Calculated properties

model 2 of the a-SiO₂/a-InGaZnO₄ interface with a nearby O vacancy and added H, a-InGaZnO₄ side of interface 2, d = 6.4 Å by HSE06 hybrid DFT (remark: one site in one model; the passivant doesn't stay bonded at the defect) => net spin moment (charge state +3) 0.00 μB, length of the H atom's shortest bond, to O (charge state +3) 0.964 Å, intrinsic atomic orbital (IAO) charge of the H atom (charge state +3) 0.38 e
extra H atom at an interstitial site near the amorphous HfO₂/amorphous SiO₂ interface, on the a-HfO₂ side, 5.5 Å from interface 2, bonds: 1 O at charge +2, 3 Hf at charge -1 by HSE06 hybrid DFT (remark: one site in one model; the H stays a proton, with its electrons on the stack's own atoms) => net spin moment (charge state 0) 1 μB, length of the H atom's shortest bond, to O (charge state 0) 0.967 Å, intrinsic atomic orbital (IAO) charge of the H atom (charge state 0) 0.39 e, largest Hirshfeld spin of one atom, on Hf (charge state 0) 0.35 μB
•Si≡O3 defect near the SiO₂/Si(110) interface, a-SiO₂ side of interface 2, d = 4.3 Å by HSE06 hybrid DFT (remark: one site in one model) => net spin moment (charge state -1) 0.00 μB, length of the Si atom's shortest bond, to O (charge state -1) 1.694 Å, intrinsic atomic orbital (IAO) charge of the Si atom (charge state -1) 0.83 e
a Ga vacancy with added 2 H near the interface of amorphous HfO2 on amorphous InGa3Zn2O8, 3.0 Å into the amorphous InGa3Zn2O8 from interface 1 by HSE06 hybrid DFT (remark: one site in one model; the passivant doesn't stay bonded at the defect) => net spin moment (charge state +2) 1 μB, largest Hirshfeld spin of one atom, on O (charge state +2) 0.48 μB